Computed values

Q: What does r²SCAN give for O12Os3Rb2Y (R-3m)?
A: The formation energy is -1.6 eV per atom.

Task: estimate the r²SCAN result for Al2FeNiPt2Ti2 (P-4m2).
Answer: formation energy -0.8 eV per atom